Computed values

## Ca2RuO4 (space group P21/c), (010)-oriented surface, top layer O, then O and Ca2Ru
r2SCAN meta-GGA results
Δz of surface O (positive away from the slab center): -0.07 angstrom